Compound  Case  Theory  Remark  Result
adsorbate-free TiN(100)  reaction SiCl3* → SiCl2* + Cl* (further dissociation; following Si2Cl6 → SiCl3* + SiCl3*; the grafted Si is bonded to no atom of the surface; SiCl3 = trichlorosilyl), 1.16 nm² supercell  transition-state theory on RPBE//r2SCAN+rVV10  not checked against measurements; its electronic state is in doubt  log10 of the rate constant of crossing the barrier in s⁻¹ (100 °C) 2.6; log10 of the rate constant of crossing the barrier in s⁻¹ (200 °C) 4.8; log10 of the rate constant of crossing the barrier in s⁻¹ (300 °C) 6.3; log10 of the rate constant of crossing the barrier in s⁻¹ (400 °C) 7.3
hydroxyl-terminated hexagonal La2O3(0001) with a surface OH density of 10.0 nm⁻²  reaction O-H* + InMe3 → O-InMe2* + CH4 (first ligand exchange), 1.20 nm² supercell  transition-state theory on RPBE//r2SCAN+rVV10  r2SCAN+rVV10 missed its lab check on barriers  log10 of the rate constant of crossing the barrier in s⁻¹ (from the adsorbed state, 400 °C) 5.4
geminal-silanol-terminated α-quartz SiO2(0001) (9.7 OH nm⁻²)  etch step (*O)2SiF2 + HF(g) + MeOH(g) → (*O)SiF3 + *OH + CH3OH(g) (HF breaking the Si-O back bond, with MeOH as the proton's relay), cell area 1.44 nm²  transition-state theory on rev-vdW-DF2//r2SCAN+rVV10  r2SCAN+rVV10 missed its lab check on barriers; a higher saddle may lie on the way; a lower path may exist  log10 of the rate constant of crossing the barrier in s⁻¹ (from the adsorbed state, 25 °C) -17.3; log10 of the rate constant of crossing the barrier in s⁻¹ (from the adsorbed state, 250 °C) -5.1; log10 of the rate constant of crossing the barrier in s⁻¹ (from the adsorbed state, 600 °C) 1.5
otherwise clean Si(001)-2×1  reaction SiH2Cl* → SiH2* + Cl* (decomposition of an adsorbed fragment; the group's Cl moves to a surface Si atom that is three or more bonds from its site, and its Si atom bonds to a surface Si atom that is two bonds from its site) at the two atoms of one dimer (Si-SiH2Cl and Si-Cl), 2.36 nm² cell  transition-state theory on rev-vdW-DF2//r2SCAN+rVV10  r2SCAN+rVV10 missed its lab check on barriers; a state with two lone dangling bonds may have a lower, spin-polarized form; the reference surface relaxed to a lower form  log10 of the rate constant of crossing the barrier in s⁻¹ (400 °C) 8.1; log10 of the rate constant of crossing the barrier in s⁻¹ (600 °C) 9.0
otherwise adsorbate-free AlN(10-10) surface  reaction H2O(g) + H* → OH* + H2(g) (exchange with a surface group; the molecule's H atom bonds to the surface group's H atom, and the rest of the molecule stays on the surface) at a surface Al atom, 1.23 nm² supercell  transition-state theory on RPBE//r2SCAN+rVV10  not checked against measurements  log10 of the rate constant of crossing the barrier in s⁻¹ (from the adsorbed state, 1100 °C) 11.9; log10 of the rate constant of crossing the barrier in s⁻¹ (from the adsorbed state, 1350 °C) 12.2; log10 of the rate constant of crossing the barrier in s⁻¹ (from the adsorbed state, 1600 °C) 12.4
β-Si3N4(0001) with NH2 and NH coverages of 6.0 and 6.0 nm⁻²  etch step (*N)2(*NH)SiCl + HF(g) + H2O(g) → (*N)2SiClF···*NH2 + H2O(g) (HF adding across the Si-N back bond (to *NH), with H2O as the proton's relay), cell area 1.50 nm²  transition-state theory on RPBE//r2SCAN+rVV10  r2SCAN+rVV10 missed its lab check on barriers  log10 of the rate constant of crossing the barrier in s⁻¹ (from the adsorbed state, 25 °C) -14.9; log10 of the rate constant of crossing the barrier in s⁻¹ (from the adsorbed state, 250 °C) -3.2; log10 of the rate constant of crossing the barrier in s⁻¹ (from the adsorbed state, 600 °C) 3.1
bixbyite-structure In2O3(111) surface hydroxylated with 3.4 bridge-bonded OH per nm²  reaction O-H* + InMe2(dmp) → O-InMe2* + NMe2Pr (first ligand exchange; dmp = 3-dimethylaminopropyl), 1.78 nm² supercell  transition-state theory on rev-vdW-DF2//r2SCAN+rVV10  r2SCAN+rVV10 missed its lab check on barriers; a higher saddle may lie on the way  log10 of the rate constant of crossing the barrier in s⁻¹ (from the adsorbed state, 100 °C) 2.6; log10 of the rate constant of crossing the barrier in s⁻¹ (from the adsorbed state, 200 °C) 4.6; log10 of the rate constant of crossing the barrier in s⁻¹ (from the adsorbed state, 300 °C) 6.0; log10 of the rate constant of crossing the barrier in s⁻¹ (from the adsorbed state, 400 °C) 6.9
(110)-oriented Si with an otherwise H-saturated surface  reaction Ga(CH3)2* + H* → GaCH3* + CH4(g) (elimination from an adsorbed fragment; the group's CH3 leaves with the other site's H) at two bonded surface atoms (Ge-Ga(CH3)2 and Ge-H), cell area 1.25 nm²  transition-state theory on HSE06-D3(BJ)//r2SCAN+rVV10 with a ωB97M-V cluster correction  not checked against measurements  log10 of the rate constant of crossing the barrier in s⁻¹ (400 °C) -2.9; log10 of the rate constant of crossing the barrier in s⁻¹ (600 °C) 0.8; log10 of the rate constant of crossing the barrier in s⁻¹ (800 °C) 3.0; log10 of the rate constant of crossing the barrier in s⁻¹ (1000 °C) 4.6
unpassivated Pt(111) surface  reaction F* + H* → HF (ligand's removal by adsorbed hydrogen; following HF → F* + H*), 1.07 nm² supercell  transition-state theory on RPBE//r2SCAN+rVV10  not checked against measurements; its electronic state is in doubt  log10 of the rate constant of crossing the barrier in s⁻¹ (100 °C) 8.9; log10 of the rate constant of crossing the barrier in s⁻¹ (200 °C) 9.7; log10 of the rate constant of crossing the barrier in s⁻¹ (300 °C) 10.2; log10 of the rate constant of crossing the barrier in s⁻¹ (400 °C) 10.6
(10-10) face of GaN with all outermost Ga singly NH2-terminated and all outermost N singly H-terminated  reaction N-H* + WF6 → N-WF5* + HF (first ligand exchange), cell area 0.99 nm²  transition-state theory on r2SCAN+rVV10  this method missed its lab check on barriers; other bonds change too  log10 of the rate constant of crossing the barrier in s⁻¹ (from the adsorbed state, 100 °C) 1.6; log10 of the rate constant of crossing the barrier in s⁻¹ (from the adsorbed state, 200 °C) 4.0; log10 of the rate constant of crossing the barrier in s⁻¹ (from the adsorbed state, 300 °C) 5.6; log10 of the rate constant of crossing the barrier in s⁻¹ (from the adsorbed state, 400 °C) 6.8
InF3(01-12) surface  ligand transfer F* + AlCl(CH3)2 → Cl* + AlF(CH3)2, which hands Cl to a top In atom (originally bonded to 6 F; already with 1 Cl in place of as many F), 1.17 nm² supercell  transition-state theory on rev-vdW-DF2//r2SCAN+rVV10  r2SCAN+rVV10 missed its lab check on barriers; a barrierless path may exist; a higher saddle may lie on the way; a lower path may exist; other bonds change too; the barrier may be largely the molecule's release from another site; the products lie above the transition state  log10 of the rate constant of crossing the barrier in s⁻¹ (from the adsorbed state, 150 °C) -2.1; log10 of the rate constant of crossing the barrier in s⁻¹ (from the adsorbed state, 250 °C) 0.7; log10 of the rate constant of crossing the barrier in s⁻¹ (from the adsorbed state, 350 °C) 2.6
clean amorphous Al2O3 surface  etch step *OH + *OH → *O + H2O(g) (H2O forming from OH and a neighbouring OH; once the site has reacted with 2 HF), at a site with one O that starts bonded to H at 0.97, Al at 1.86 and Al at 1.87 Å, whose 0.97 Å bond breaks, 1.11 nm² cell  transition-state theory on r2SCAN+rVV10  not checked against measurements; one patch of a glass that a learned potential made; the initial surface may have a lower form; the products lie above the transition state  log10 of the rate constant of crossing the barrier in s⁻¹ (25 °C) -12.7; log10 of the rate constant of crossing the barrier in s⁻¹ (250 °C) -1.6; log10 of the rate constant of crossing the barrier in s⁻¹ (600 °C) 4.3
monolayer MoS2, with one top S in 16 missing  etch step O2(g) → O (on 1 Mo and 1 S) + O (on 3 Mo) (O2 breaking its O-O bond), 1.40 nm² cell  transition-state theory on RPBE//r2SCAN+rVV10  not checked against measurements; a lower path may exist; a spin crossing wasn't calculated  log10 of the rate constant of crossing the barrier in s⁻¹ (from the adsorbed state, 25 °C) -1.1; log10 of the rate constant of crossing the barrier in s⁻¹ (from the adsorbed state, 250 °C) 5.1; log10 of the rate constant of crossing the barrier in s⁻¹ (from the adsorbed state, 600 °C) 8.5
clean GaP(001)-2×4 reconstruction with mixed dimers  reaction PH2C(CH3)3(g) → PHC(CH3)3* + H* (dissociative adsorption; PHC(CH3)3 goes to the Ga atom and H to the P atom) at the two atoms of one dimer (bare Ga and bare P), cell area 2.36 nm²  transition-state theory on rev-vdW-DF2//r2SCAN+rVV10  r2SCAN+rVV10 missed its lab check on barriers  log10 of the rate constant of crossing the barrier in s⁻¹ (from the adsorbed state, 400 °C) 6.1; log10 of the rate constant of crossing the barrier in s⁻¹ (from the adsorbed state, 550 °C) 7.3; log10 of the rate constant of crossing the barrier in s⁻¹ (from the adsorbed state, 700 °C) 8.2
Y2O3 (bixbyite), (111) surface, no adsorbates  ligand transfer O* + BF3 → O-BF2* + F*, which hands F to a top Y atom (originally bonded to 5 O), 1.94 nm² supercell  transition-state theory on rev-vdW-DF2//r2SCAN+rVV10  not checked against measurements; the ligand ends on another atom  log10 of the rate constant of crossing the barrier in s⁻¹ (from the adsorbed state, 150 °C) 8.5; log10 of the rate constant of crossing the barrier in s⁻¹ (from the adsorbed state, 250 °C) 9.5; log10 of the rate constant of crossing the barrier in s⁻¹ (from the adsorbed state, 350 °C) 10.2
otherwise adsorbate-free InAs(110) surface  reaction C2H5* + H* → C2H6(g) (recombinative desorption) at two top atoms that face each other across a trough (In-C2H5 and As-H), 1.57 nm² supercell  transition-state theory on RPBE//r2SCAN+rVV10  r2SCAN+rVV10 missed its lab check on barriers  log10 of the rate constant of crossing the barrier in s⁻¹ (400 °C) 5.6; log10 of the rate constant of crossing the barrier in s⁻¹ (550 °C) 6.9; log10 of the rate constant of crossing the barrier in s⁻¹ (700 °C) 7.7
unpassivated Ir(111) surface  reaction OMe* → H2C=O* + H* (ligand's decomposition on a metal; following MeOH → OMe* + H), 1.02 nm² supercell  transition-state theory on RPBE//r2SCAN+rVV10  -  log10 of the rate constant of crossing the barrier in s⁻¹ (100 °C) 10.8; log10 of the rate constant of crossing the barrier in s⁻¹ (200 °C) 11.2; log10 of the rate constant of crossing the barrier in s⁻¹ (300 °C) 11.4; log10 of the rate constant of crossing the barrier in s⁻¹ (400 °C) 11.6
Nb(110) + 7.3 F nm⁻² (terrace)  etch step *NbOF + *F → NbOF2(g) (the Nb is an adatom, and takes F from the terrace), 1.23 nm² supercell  transition-state theory on r2SCAN+rVV10  not checked against measurements; a higher saddle may lie on the way; a structure isn't fully relaxed; its electronic state is in doubt; the products lie above the transition state  log10 of the rate constant of crossing the barrier in s⁻¹ (25 °C) 3.7; log10 of the rate constant of crossing the barrier in s⁻¹ (250 °C) 8.0; log10 of the rate constant of crossing the barrier in s⁻¹ (600 °C) 10.3
OH-terminated amorphous InGaZnO4 (6.9 OH/nm²)  reaction O-WCl4* + H2O → O-WCl3(OH)* + HCl (co-reactant's ligand exchange; following O-H* + WCl5 → O-WCl4* + HCl; the grafted W is bonded to one O and one OH of the surface), 1.16 nm² supercell  transition-state theory on HSE06-D3(BJ)//r2SCAN+rVV10  r2SCAN+rVV10 missed its lab check on barriers; a higher saddle may lie on the way; a lower path may exist; its electronic state is in doubt; one patch of a glass that a learned potential made; the barrier may be largely the molecule's release from another site; the products lie above the transition state; the reference surface relaxed to a lower form; the starting fragment isn't quite the equation's  log10 of the rate constant of crossing the barrier in s⁻¹ (from the adsorbed state, 400 °C) 3.1
otherwise adsorbate-free GaN(10-10) surface  reaction CH3* + H* → CH4(g) (recombinative desorption) at two bonded surface atoms (In-CH3 and N-H), 1.32 nm² supercell  transition-state theory on HSE06-D3(BJ)//r2SCAN+rVV10  r2SCAN+rVV10 missed its lab check on barriers  log10 of the rate constant of crossing the barrier in s⁻¹ (700 °C) -0.5; log10 of the rate constant of crossing the barrier in s⁻¹ (900 °C) 1.8; log10 of the rate constant of crossing the barrier in s⁻¹ (1100 °C) 3.4
fluorinated rutile SnO2(110), with 4.7 terminal F and 4.7 bridging F per nm²  etch step *SnF2 + *O + HF(g) + HF(g) → *SnF2-F + *O-H + HF(g) (HF splitting its H-F bond over SnF2 and O, with a second HF as the proton's relay), at a site with one Sn that starts bonded to O at 2.02, O at 2.02, O at 2.03, O at 2.03, F at 2.08 and F at 2.08 Å, 1.29 nm² cell  transition-state theory on HSE06-D3(BJ)//r2SCAN+rVV10  not checked against measurements; sensitive to the slab's thickness; the products lie above the transition state  log10 of the rate constant of crossing the barrier in s⁻¹ (from the adsorbed state, 25 °C) -9.0; log10 of the rate constant of crossing the barrier in s⁻¹ (from the adsorbed state, 250 °C) -0.3; log10 of the rate constant of crossing the barrier in s⁻¹ (from the adsorbed state, 600 °C) 4.3
otherwise adsorbate-free InP(110) surface  reaction AsH2C(CH3)3(g) + CH3* → AsHC(CH3)3* + CH4(g) (exchange with a surface group; the molecule's H atom bonds to the surface group's C atom, and the rest of the molecule stays on the surface) at a surface In atom, adjacent P-H group, surface supercell of 1.47 nm²  transition-state theory on HSE06-D3(BJ)//r2SCAN+rVV10  not checked against measurements  log10 of the rate constant of crossing the barrier in s⁻¹ (from the adsorbed state, 400 °C) 4.2; log10 of the rate constant of crossing the barrier in s⁻¹ (from the adsorbed state, 550 °C) 5.7; log10 of the rate constant of crossing the barrier in s⁻¹ (from the adsorbed state, 700 °C) 6.7
2×1-reconstructed Ge(001), otherwise H-terminated  reaction F* + H* → HF(g) (recombinative desorption) at the two atoms of one dimer (Ge-F and Sn-H), 2.56 nm² supercell  transition-state theory on HSE06-D3(BJ)//r2SCAN+rVV10  r2SCAN+rVV10 missed its lab check on barriers  log10 of the rate constant of crossing the barrier in s⁻¹ (300 °C) -2.0; log10 of the rate constant of crossing the barrier in s⁻¹ (400 °C) 0.3; log10 of the rate constant of crossing the barrier in s⁻¹ (500 °C) 1.9
hydroxylated monoclinic HfO2(001), with 7.6 bridging OH per nm²  reaction O-AlEt2* + H2O → O-AlEt(OH)* + C2H6 (co-reactant's ligand exchange; following O-H* + AlEt3 → O-AlEt2* + C2H6; the grafted Al is bonded to two O of the surface), 1.06 nm² cell  transition-state theory on RPBE//r2SCAN+rVV10  r2SCAN+rVV10 missed its lab check on barriers; the barrier may be largely the molecule's release from another site  log10 of the rate constant of crossing the barrier in s⁻¹ (from the adsorbed state, 400 °C) 7.0
OH-terminated anatase TiO2(001) with 4.7 terminal OH groups per nm²  reaction O-H* + O-Ti(OEt)3* → (O)2Ti(OEt)2* + EtOH (later ligand exchange; following O-H* + Ti(OEt)4 → O-Ti(OEt)3* + EtOH; the grafted Ti is bonded to one O and one OH of the surface), 1.28 nm² supercell  transition-state theory on HSE06-D3(BJ)//r2SCAN+rVV10  r2SCAN+rVV10 missed its lab check on barriers; a higher saddle may lie on the way; a lower path may exist; the products lie above the transition state  log10 of the rate constant of crossing the barrier in s⁻¹ (100 °C) 5.7; log10 of the rate constant of crossing the barrier in s⁻¹ (200 °C) 7.4; log10 of the rate constant of crossing the barrier in s⁻¹ (300 °C) 8.5; log10 of the rate constant of crossing the barrier in s⁻¹ (400 °C) 9.3
otherwise clean Ge(001)-2×1  reaction SiHCl2* → SiCl2* + H* (decomposition of an adsorbed fragment; the group's H moves to a surface Ge atom that is bonded to its site, and its Si atom bonds to a surface Ge atom that is bonded to its site) at neighbouring atoms of two dimers in one row (Ge-SiHCl2 and Ge-H), 2.56 nm² cell  transition-state theory on RPBE//r2SCAN+rVV10  r2SCAN+rVV10 missed its lab check on barriers; the reference surface relaxed to a lower form  log10 of the rate constant of crossing the barrier in s⁻¹ (300 °C) 5.6; log10 of the rate constant of crossing the barrier in s⁻¹ (400 °C) 6.7; log10 of the rate constant of crossing the barrier in s⁻¹ (500 °C) 7.5
unpassivated Co(0001) surface  reaction SiH2Cl* → SiH2* + Cl* (further dissociation; following SiH2Cl2 → SiH2Cl* + Cl*; the grafted Si is bonded to three Co of the surface), 0.84 nm² supercell  transition-state theory on r2SCAN+rVV10  not checked against measurements  log10 of the rate constant of crossing the barrier in s⁻¹ (100 °C) 10.3; log10 of the rate constant of crossing the barrier in s⁻¹ (200 °C) 10.8; log10 of the rate constant of crossing the barrier in s⁻¹ (300 °C) 11.1; log10 of the rate constant of crossing the barrier in s⁻¹ (400 °C) 11.4
m-ZrO2(-111) carrying 2.3 terminal OH/nm², 2.3 bridging OH/nm² and 2.3 H2O/nm²  reaction O-H* + AlMe2(OiPr) → O-AlMe(OiPr)* + CH4 (first ligand exchange), 1.33 nm² supercell  transition-state theory on HSE06-D3(BJ)//r2SCAN+rVV10  r2SCAN+rVV10 missed its lab check on barriers; other bonds change too  log10 of the rate constant of crossing the barrier in s⁻¹ (from the adsorbed state, 100 °C) 5.8; log10 of the rate constant of crossing the barrier in s⁻¹ (from the adsorbed state, 200 °C) 7.3; log10 of the rate constant of crossing the barrier in s⁻¹ (from the adsorbed state, 300 °C) 8.3; log10 of the rate constant of crossing the barrier in s⁻¹ (from the adsorbed state, 400 °C) 9.0
clean AlAs(110)  reaction Ga(C2H5)3(g) → Ga(C2H5)2* + C2H5* (dissociative adsorption; Ga(C2H5)2 goes to the As atom and C2H5 to the Al atom) at two bonded surface atoms (bare Al and bare As), 1.36 nm² cell  transition-state theory on rev-vdW-DF2//r2SCAN+rVV10  r2SCAN+rVV10 missed its lab check on barriers; a lower path may exist  log10 of the rate constant of crossing the barrier in s⁻¹ (from the adsorbed state, 400 °C) 10.9; log10 of the rate constant of crossing the barrier in s⁻¹ (from the adsorbed state, 550 °C) 11.2; log10 of the rate constant of crossing the barrier in s⁻¹ (from the adsorbed state, 700 °C) 11.4
Ru(10-10) + 1.1 Cl nm⁻² (terrace)  etch step *RuCl3 + *Cl → RuCl4(g) (the Ru is an adatom, and takes Cl from the terrace), 0.92 nm² supercell  transition-state theory on rev-vdW-DF2//r2SCAN+rVV10  not checked against measurements; its electronic state is in doubt; r2SCAN+rVV10's magnetism here may be an artefact; the products lie above the transition state  log10 of the rate constant of crossing the barrier in s⁻¹ (25 °C) 2.4; log10 of the rate constant of crossing the barrier in s⁻¹ (250 °C) 6.8; log10 of the rate constant of crossing the barrier in s⁻¹ (600 °C) 9.2
clean Ge(001) 2×1  reaction Si2H6(g) → Si2H5* + H* (dissociative adsorption; Si2H5 goes to the Ge atom and H to the B atom) at the two atoms of one dimer (bare Ge and bare B), 2.56 nm² supercell  transition-state theory on HSE06-D3(BJ)//r2SCAN+rVV10  r2SCAN+rVV10 missed its lab check on barriers; a barrierless path may exist; one fragment hasn't reached its own site  log10 of the rate constant of crossing the barrier in s⁻¹ (from the adsorbed state, 300 °C) 11.1; log10 of the rate constant of crossing the barrier in s⁻¹ (from the adsorbed state, 400 °C) 11.4; log10 of the rate constant of crossing the barrier in s⁻¹ (from the adsorbed state, 500 °C) 11.6